Computed values

| Formula | Case | Functional | Remark | Arrhenius activation energy of the reaction from the adsorbed state at 250 °C [eV] | log₁₀ of the Arrhenius prefactor for the surface reaction starting from the adsorbed state, in s⁻¹, at 250 °C | log10 k_fwd (k_fwd in s⁻¹, adsorbed reactant) at 250 °C | log10 k_r (reverse reaction, k_r in s⁻¹) at 250 °C | log10 of the reactive sticking coefficient at 250 °C |
|---|---|---|---|---|---|---|---|---|
| Cu2O(100) slab with 5.6 bridge-bonded OH per nm² (native Cu oxide model) | reaction Ru(EtCp)2 → C14H17Ru* + H* (by C-H scission, and then H2O leaves to the gas; Ru(EtCp)2 = bis(ethylcyclopentadienyl)ruthenium) at a full inhibitor layer of aniline (bound by aniline + OH* → C6H6N* + H2O; 4.2 per nm²), less one molecule per cell,, 1.43 nm² periodic slab, gas held at 10 Pa | transition-state theory on r2SCAN+rVV10 | not checked against measurements; an unconfirmed saddle; with estimated vibrations | 1.31 | 12.5 | -0.1 | 10.4 | -14.6 |